Computed values

Formula	Symmetry	Method	Result
Cs2Pt3USe6 (cesium platinum uranium selenide)	#69	r2SCAN+rVV10	μ_0M_s 0.068 T
intermetallic ZrWAl	#166	DFT-r2SCAN	μ_0M_s 0.057 T; Fermi-level spin polarization -25 %